First-principles data

[HSE06 (relaxed in HSE06)] interstitial O in a-InGaZnO4 at a reduced density of 5.24 g/cm³, at a site where it rests at charge 0 as a peroxide ion, with O bonded to Zn at 1.96 Å, Zn at 2.10 Å, In at 2.23 Å, and O bonded to Zn at 2.01 Å, In at 2.32 Å (remark: a learned potential made the glass; not checked against measurements, and a related check on crystals missed; one site in one model; a lower form exists): (-1/-2) thermodynamic transition level below the conduction band edge = 1.53 eV, (0/-2) thermodynamic transition level above the valence band edge = 1.63 eV, (-1/-2) thermodynamic transition level above the valence band edge = 1.20 eV
[HSE] interstitial O in a non-crystalline In-Ga-Zn mixed oxide (In:Ga:Zn = 2:1:2 by moles of metal), at a site where it rests at charge 0 as a peroxide ion, with O bonded to Ga at 2.12 Å, In at 2.23 Å, and O bonded to Ga at 1.94 Å, Zn at 1.97 Å (remark: a learned potential made the glass; not checked against measurements, and a related check on crystals missed; a single hole may be bound too weakly; one site in one model; includes a lasting rearrangement of the glass): (0/-1) thermodynamic transition level below the conduction band edge = 0.54 eV, (-1/-2) thermodynamic transition level below the conduction band edge = 1.38 eV, (0/-1) thermodynamic transition level above the valence band edge = 1.83 eV, (-1/-2) thermodynamic transition level above the valence band edge = 1.00 eV
[HSE] H interstitial in an amorphous In-Sn mixed oxide (In:Sn = 9:1 by moles of metal), 153-atom sample no. 6 (remark: a learned potential made the glass; not checked against measurements; the RPA puts such levels lower in energy): (+1/-1) transition level below the conduction band minimum (most stable site for each charge state, hydride only for charge -1) = -1.57 eV, thermodynamic (+1/-1) level measured downwards from the conduction band minimum, with the site optimized separately for each charge state = -1.09 eV
[DD-PBE0] one N atom replacing one O atom in amorphous Ga-Zn oxide (Ga:Zn atomic ratio 2:1), at an O site originally bonded to Ga at 1.94 Å, Zn at 1.97 Å, Zn at 1.98 Å, Ga at 2.13 Å (remark: a learned potential made the glass; not checked against measurements, and a related check on crystals missed; a single hole may be bound too weakly; one site in one model; includes a lasting rearrangement of the glass): (+1/0) thermodynamic transition level below the conduction band edge = 1.88 eV, (+1/0) thermodynamic transition level above the valence band edge = 2.55 eV
[rev-vdW-DF2] zinc substituting for boron next to an adsorbed hydrogen atom in suspended monolayer h-BN (remark: the conduction band edge is a weakly bound state; such values missed their lab check): (0/-1) thermodynamic transition level below the conduction band edge = 1.02 eV, (-1/-2) thermodynamic transition level below the conduction band edge = -0.82 eV
[HISS] an O vacancy in amorphous In-Y oxide (In:Y = 5:1), mean over sites (remark: a learned potential made the glass; not checked against measurements; some of its traps are shallow in r2SCAN, and may ionise in a larger cell; leaves out sites that trap nothing; at some sites another trap is over 1 eV lower): (+2/0) thermodynamic transition level below the conduction band edge = -0.14 eV, depth of the ε(+2/0) transition level below the CBM, after any downhill hop at each charge = -0.24 eV, +2/0 thermodynamic charge-state transition level below the conduction band minimum, one site for both charges = 0.22 eV
[DD-RSH-CAM] 2H-MoS2 in P63/mmc, B on Mo's site (remark: this method missed its lab check): (-1/-2) thermodynamic transition level below the conduction band edge = 0.36 eV
[HSE06 (relaxed in HSE06)] O interstitial in an amorphous In-Zn mixed oxide (In:Zn = 1:3 by moles of metal), mean over sites (remark: a learned potential made the glass; not checked against measurements, and a related check on crystals missed): (0/-1) thermodynamic transition level below the conduction band edge = 0.16 eV
[HISS] one F atom replacing one O atom in amorphous In-Ga oxide (In:Ga atomic ratio 1:2), at an O site originally bonded to Ga at 1.83 Å, In at 2.06 Å, In at 2.15 Å (remark: a learned potential made the glass; not checked against measurements; one site in one model; one of its charges may have a lower form; it settled at another place or with other bonds; includes a lasting rearrangement of the glass): (+1/-1) thermodynamic transition level below the conduction band edge = 0.24 eV
[r²SCAN] H interstitial in an amorphous In-Ge mixed oxide (In:Ge = 5:1 by moles of metal), 155-atom sample no. 1 (remark: a learned potential made the glass; not checked against measurements; the RPA puts such levels lower in energy; the trap may ionise in a larger cell): thermodynamic (+1/-1) level measured downwards from the conduction band minimum, with the site optimized separately for each charge state = -0.89 eV
[DD-RSH-CAM] CuAu-ordered Ga0.5Al0.5As in P-4m2, substitutional Rh on the Ga site (Rh_Ga), an ordered alloy (remark: less sure for a partly filled d or f shell; a charge may not be stable): (-1/-2) thermodynamic transition level below the conduction band edge = 0.16 eV
[HISS] interstitial H in a non-crystalline In-Sn-Zn mixed oxide (In:Sn:Zn = 1:1:1 by moles of metal), mean over sites (remark: a learned potential made the glass; not checked against measurements; some of its traps are shallow in r2SCAN, and may ionise in a larger cell): (+1/-1) thermodynamic transition level below the conduction band edge = -0.53 eV, depth of the ε(+1/-1) transition level below the CBM, after any downhill hop at each charge = -0.56 eV
[r²SCAN] interstitial O in amorphous In-Ga-Zn oxide (In:Ga:Zn = 1:1:2), at a site where it rests at charge 0 as a peroxide ion, with O bonded to In at 2.17 Å, Zn at 2.25 Å, In at 2.31 Å, and O bonded to Zn at 1.95 Å, In at 2.12 Å (remark: a learned potential made the glass; not checked against measurements, and a related check on crystals missed; a single hole may be bound too weakly; one site in one model): (0/-1) thermodynamic transition level below the conduction band edge = 1.16 eV, (-1/-2) thermodynamic transition level below the conduction band edge = 0.84 eV, (0/-1) thermodynamic transition level above the valence band edge = 0.19 eV, (-1/-2) thermodynamic transition level above the valence band edge = 0.52 eV
[HISS] O-vacancy defect in a-In-Si-Zn-O of metal composition In:Si:Zn = 3:1:2 (atomic), mean over sites (remark: a learned potential made the glass; not checked against measurements; leaves out sites that trap nothing, so probably too deep for the whole film; some of its traps are shallow in r2SCAN, and may ionise in a larger cell): (+2/0) thermodynamic transition level below the conduction band edge = 0.09 eV, depth of the ε(+2/0) transition level below the CBM, after any downhill hop at each charge = 0.05 eV, +2/0 thermodynamic charge-state transition level below the conduction band minimum, one site for both charges = 0.32 eV
[DD-PBE0] interstitially incorporated O2 molecule in amorphous gallium-zinc oxide (Ga:Zn molar ratio of 5:1), at a site beside a void where it rests at charge 0 as a triplet O2 molecule, with O bonded to no metal, and O bonded to no metal (remark: a learned potential made the glass; not checked against measurements, and a related check on crystals missed; one site in one model): (0/-2) thermodynamic transition level below the conduction band edge = 1.50 eV, (0/-1) thermodynamic transition level below the conduction band edge = 1.42 eV, (-1/-2) thermodynamic transition level below the conduction band edge = 1.59 eV
[r²SCAN] interstitial H in amorphous In-Ga-Sn oxide (In:Ga:Sn = 4:1:1), mean over samples (remark: a learned potential made the glass; not checked against measurements; the RPA puts such levels lower in energy): (+1/-1) transition level below the conduction band minimum (most stable site for each charge state, hydride only for charge -1) = -1.45 eV